SOGGA gives Ca₂AuZn₆ [P-3m1] an E_form of -0.28 eV per atom. AM05 predicts that NiSnGe [F-43m] has a volume per atom of 17.5 Å³/atom. mBEEF predicts that SrLa₂Al₂ [Cmmm] has an E_form of -0.31 eV per atom. r2SCAN gives Mg₂Zn₃Al [R-3m] ((0001)-plane biaxial strain: +0.8%) a lowest optical phonon frequency at Γ (imaginary shown as negative) of 74.16 cm⁻¹.